| formula | symmetry | case | method | remark | result |
|---|---|---|---|---|---|
| pristine Ru(0001) | - | reaction Ru(chd)(CO)3 → Ru(chd)(CO)2* + CO* (Ru(chd)(CO)3 = tricarbonyl(1,3-cyclohexadiene)ruthenium) at a full inhibitor layer of trimethoxy(propyl)silane (bound by Si(nPr)(OMe)3 → SiC6H15O3* + ½ H2; 1.9 per nm²), less one molecule per cell,, 1.57 nm² supercell, gas pressure 10 Pa | transition-state theory on optB88-vdW//r2SCAN+rVV10 | not checked against measurements; an unconfirmed saddle; with estimated vibrations | log10 of the site-normalized net reaction rate in s⁻¹ at 150 °C, with competing channels neglected 4.2; log10 of the site-normalized net reaction rate in s⁻¹ at 250 °C, with competing channels neglected 4.2; log10 of the site-normalized net reaction rate in s⁻¹ at 350 °C, with competing channels neglected 4.1 |
| bixbyite In2O3 | Ia-3 | Ni on In's site, charge 0, spin 1/2, on the In site with 6 O at a mean 2.18 Å, about Ci symmetry, nucleus: Ni with 6 O at 1.96 to 2.18 Å, part of the defect and with the most spin | DD-PBE0 on HSE06 geometries | transition-metal guests' couplings missed their lab check; the orbital term is left out, and may be large | ⁶¹Ni anisotropic hyperfine interaction constant b (A∥ = a + 2b) -65.7 MHz |
| the reaction Al(acac)I2* → Al(acac)I* + I* on Al/Co-terminated CoAl(110) | - | acac: acetylacetonate | harmonic transition-state theory on RPBE//rev-vdW-DF2 | a pose with a barely broken bond is lower; the barrier may be far too high, as the path may not begin at the reactant's lowest pose | log10 kb (s⁻¹ per site, unit coverages) at 300 °C -5.5 |
| pyridine adsorbed on bare RuAl(110) | - | molecular adsorbate, areal density 1.00 nm⁻² | r2SCAN+rVV10 | - | largest Δd(C-C) on adsorption 0.083 angstrom; largest change in C–H bond distance upon adsorption 0.047 angstrom |
| aqueous GeF₃-SiH₃ + HF₂⁻ reaction (Ge–Si cleavage, SiGe cluster model) | - | 3 additional explicit water molecules, 1 M etchant, associative mechanism | ωB97M-V/SMD//B3LYP-D4 | this method missed its lab check; the change with temperature is unreliable; ωB97M-V's barriers for Ge and SiGe are far above those from measured etch rates | Gibbs energy of activation at 80 °C taken as the largest increase from the reactants or any preceding minimum 143.6 kJ/mol; lg(k/s⁻¹) per bond from Eyring theory at 80 °C and c(etchant) = 1 mol/L -8.4 |
| pristine W(110) | - | reaction HfCp(NMe2)3 → C11H22HfN3* + H* (by C-H scission; HfCp(NMe2)3 = (cyclopentadienyl)tris(dimethylamido)hafnium) at a full inhibitor layer of hexafluoroacetylacetone (enol) (bound by Hhfac → C5HO2F6* + ½ H2; 2.0 per nm²), 1.48 nm² supercell, gas pressure 10 Pa | transition-state theory on rev-vdW-DF2//r2SCAN+rVV10 | not checked against measurements; with estimated vibrations | Arrhenius activation energy for reaction from the adsorbed state (250 °C) 0.35 eV; base-10 logarithm of the unimolecular rate constant from the adsorbed state in s⁻¹ at 250 °C 4.8; log10 of the reactive sticking probability at 250 °C -7.5 |
| gas-phase reaction ZrMe(OMe)3 → ZrMe(OMe)2 + OMe | - | - | CCSD(T)//PBE0-D3(BJ) | not checked against measurements | BDE_298 498.9 kJ/mol |
| amorphous SiO₂ surface bearing 4.1 OH groups per nm² | - | inhibitor layer of methanesulfonic acid (bound by MeSO3H + OH* → CH3SO3* + H2O), grafting density 0.7 molecules/nm², 1.45 nm² simulation cell | r2SCAN+rVV10 | one patch of a glass that a learned potential made; the slab has a lower form | fraction of the surface shadowed by the molecules' van der Waals spheres 0.14; D_max of the openings in the layer 11.5 angstrom; average layer height above the surface, taken at the molecules' uppermost atoms 2.4 angstrom |
| clean TiSi₂(001) with the C54 structure | - | reaction C3H9Si* + H2O → C3H10OSi + H* at a full inhibitor layer of (dimethylamino)trimethylsilane (bound by SiMe3(NMe2) → SiC3H9* + C2H6N*; 1.3 per nm²), in-plane cell area 1.57 nm² | optB88-vdW//r2SCAN+rVV10 | r2SCAN+rVV10 missed its lab check on layers' densities and losses; a higher saddle may lie on the way; the slab has a lower form | activation barrier from the adsorbed state 0.51 eV; apparent barrier (transition state vs. separated reactants) -0.13 eV |
| [VO₂(C₄H₆O₆)(H₂O)₃]⁺ in aqueous solution | - | octahedral, singlet, ligand bound by 1 carboxyl O, protonated at alcohol O ×2 and carboxyl O ×2; ligand, in any protonation state: L-tartrate | B3LYP-D4/C-PCM with 12 explicit outer waters | - | average bond distance between V and the carboxyl O of the ligand 2.203 angstrom; mean distance from vanadium to its oxo oxygen atoms 1.617 angstrom; mean V–O(H2O) bond length 2.111 angstrom; total number of HBs donated to the outer solvating waters 6; number of H-bonds accepted by the solute from the outer waters 5 |
| amorphous Ga-Zn oxide (Ga:Zn = 1:5) | - | O atom (bonded to 1 Ga and 2 Zn; 2.78 Å from the defect) at interstitial H (charge -1; as H on metal; nearest metals Ga at 1.6 Å, Zn at 2.0 Å, Zn at 2.8 Å, Zn at 2.9 Å and Zn at 3.1 Å) | LAK on r2SCAN geometries | such values missed their lab check; a learned potential made the glass; usually not the lowest form at this charge; includes a lasting rearrangement of the glass; the sign means little, as η is near 1 | nuclear quadrupole coupling constant C_Q of ¹⁷O -3.42 MHz |
| isolated neutral Cd–La diatomic system | - | classical trajectories on the repulsive branch of the lowest potential curve found, at the stated c.m. energy | scalar-relativistic LDA | not checked against measurements | diffusion cross-section Q⁽¹⁾ at E = 100 eV 5.52 Å²; diffusion cross-section Q⁽¹⁾ at E = 300 eV 3.54 Å²; diffusion cross-section Q⁽¹⁾ at E = 1000 eV 2.04 Å²; diffusion cross-section Q⁽¹⁾ at E = 3000 eV 1.11 Å² |
| (110) ZnF₂ | - | reaction Zn* + 2 F* + 2 CH4(g) → Zn vacancy + Zn(CH3)2(g) + 2 HF(g) at a top Zn atom (originally bonded to 5 F), 1.65 nm² slab cell | ωB97M-V//r2SCAN+rVV10 | r2SCAN+rVV10 missed its lab check on which materials etch | overall ΔE per removed atom 5.55 eV |
| wurtzite AlN co-doped with Mg (4.17% of cation sites) and Zr (4.17% of cation sites) | - | no applied stress, one SQS realization with cell contents Al₄₄Mg₂Zr₂N₄₈, uniformly poled (one domain) | r2SCAN+rVV10 | not checked against measurements | piezoelectric tensor element e33 1.72 C m⁻²; piezoelectric tensor element e31 -0.63 C m⁻²; piezoelectric tensor element e15 -0.32 C m⁻²; e31,f -1.21 C m⁻² |
| C at the Σ11 (113)[1-10] symmetric tilt grain boundary in fcc Ir | - | interstitial, 1.17 solute atoms per nm² | r2SCAN + Landauer transport | this method missed its lab check on pure metals' clean boundaries; may not be converged | additional specific resistance due to the solute 0.021 fΩ m²; RA product 0.307 fΩ m²; mean probability of electron backscattering at the interface 38.5 %; area-normalized Landauer conductance 1.253 ×10¹⁵ S/m² |
| amorphous InGaZnO4 of low density (5.53 g/cm³) | - | 24 Zn atoms, defect-free, quenched sample 3 | r2SCAN with semicore states | such values missed their lab check; a learned potential made the glass | mean abs(C_Q) of Zn-67 over all sites 27.6 MHz; mean absolute ⁶⁷Zn C_Q of the 3 ZnO3 sites 54.3 MHz; mean absolute ⁶⁷Zn C_Q of the 17 ZnO4 sites 24.3 MHz; mean absolute ⁶⁷Zn C_Q of the 4 ZnO5 sites 21.5 MHz |
| baddeleyite (zirconium dioxide) | - | carbon-for-oxygen substitution (C_O), charge +3, spin 1/2, on the O site with 3 Zr at a mean 2.09 Å, about C1 symmetry, nucleus: O with 1 C at 1.38 Å and 2 Zr at 2.21 to 2.23 Å, 1.38 Å from the atom with the most spin | HSE | - | smallest-magnitude principal value of the ¹⁷O hyperfine tensor 6.35 MHz; ¹⁷O principal hyperfine coupling constant (middle by magnitude) 8.01 MHz; oxygen-17 hyperfine interaction tensor eigenvalue farthest from zero -49.0 MHz; core contribution to the ¹⁷O Fermi contact term 14.4 MHz |
| titanium-doped ZrO₂ in the polar Pca2_1 phase, Ti on 9.38% of cation sites | - | cell relaxed to zero stress, single Zr₂₉Ti₃O₆₄ SQS, lowest-energy polarization inversion path found with no imposed uniformity, 32 f.u. | HSE06 on r2SCAN+rVV10 geometries | not checked against measurements | polarization switching barrier 15.4 meV per formula unit |
| zirconium monophosphide | No. 225 | r2SCAN-optimized geometry | HSE06 + Boltzmann transport with a constant mean free path | not checked against measurements | three-axis-averaged transverse orbital Δρ/ρ(0) at Bℓ = 100 T nm (ℓ the mean free path) 0.41 %; three-axis-averaged transverse orbital Δρ/ρ(0) at Bℓ = 1000 T nm (ℓ the mean free path) 12 %; longitudinal orbital magnetoresistance Δρ/ρ at Bℓ = 100 T nm, averaged over three axes 0.13 %; longitudinal orbital magnetoresistance Δρ/ρ at Bℓ = 1000 T nm, averaged over three axes 2.6 % |
| near-interface O vacancy in HfO₂/Si(001) | - | 3.2 Å deep in a-HfO₂ on the lower Si(001) face, interface 2, 3 Hf neighbours | HSE | one site in one model; not converged with the cell's size; a lower structure may be missing; this method missed its lab check | effective electron correlation energy, U_eff, of the defect in charge state +1 0.75 eV |
| gas-phase reaction Ge(OMe)4 + HF → GeF(OMe)3 + MeOH | - | - | ωB97M(2)//PBE0-D3(BJ) | not checked against measurements; the barrier from the reactants' complex may be much higher | enthalpy of activation, ΔH‡, at T = 298 K for a single step, with separated reactants as the zero of enthalpy 23.6 kJ/mol |
| amorphous phase of In-Ga-Zn-O with 1:1:4 cation stoichiometry | - | O atom (neighbours Zn at 1.83 Å (which has 3 O), Zn at 1.92 Å (4 O), In at 2.12 Å (6 O), Zn at 2.50 Å (5 O); 3.26 Å from the defect) at an O vacancy holding one H (charge +1; as H on metal; the missing O was bonded to 1 In and 2 Zn; nearest metals Zn at 1.8 Å, In at 2.0 Å, Zn at 3.0 Å, Zn at 3.1 Å and Ga at 3.1 Å) | HSE06 on r2SCAN geometries | such values missed their lab check; a learned potential made the glass | nuclear quadrupole coupling constant C_Q of ¹⁷O 3.95 MHz; quadrupolar asymmetry 0.21 |
| bare Mo(110) | - | reaction MoO2Cl2 → MoO2Cl* + Cl* at a full inhibitor layer of pivalic acid (bound by tBuCOOH → C5H9O* + O* + ½ H2; 2.6 per nm²), 1.54 nm² cell | optB88-vdW//r2SCAN+rVV10 | not checked against measurements; the top may be a constrained point on the way into the layer | apparent barrier (transition state vs. separated reactants) -0.07 eV |
| ruthenium monosilicide | No. 221 | F bound to the Si vacancy, F coordinated by 8 Ru and 6 Si, vacancy formation energy included, F from HF releasing H₂, removed Si referenced to elemental Si | RPBE on rescaled r2SCAN geometries | not checked against measurements | solution energy E_sol excluding zero-point energy 3.03 eV; energy of solution corrected for zero-point vibrations using r2SCAN frequencies 2.96 eV |